DFT results

1. perfect crystal of hcp Ru, tensile test along the (21$\bar{3}$0) normal at 0 K with fixed in-plane lattice parameters and no shear, slip prevented by using the smallest cell, tension taken as positive: DFT-r2SCAN axial stress at an applied strain of 0% 0.0 GPa, axial stress at an applied strain of 3% 15.9 GPa, axial stress at an applied strain of 6% 27.7 GPa, axial stress at an applied strain of 9% 35.9 GPa, axial stress at an applied strain of 12% 41.3 GPa, axial stress at an applied strain of 15% 44.6 GPa
2. Σ11 (332)[1-10] symmetric tilt grain boundary in bcc Mo, loading along the GB normal at 0 K, no Poisson relaxation, 38-site bicrystal cell, narrowest dimension 4.5 Å, GB separation 13 Å, cutoff 450 eV, strain from clean bicrystal length L$_0$, σ > 0 in tension: RPBE (remark: not fully relaxed) axial stress at an applied strain of 15% 13.1 GPa